Formula	Space group	System	Functional	Calculated lowest direct bandgap [eV]	expt.
berndtite (tin disulfide)	P-3m1, No. 164	freestanding sheet, 2-layer slab	HSE06@PBE	2.544	bulk SnS2 (CdI2 type (C6), P-3m1): smallest direct gap = 2.88 eV (direct transition, optical absorption)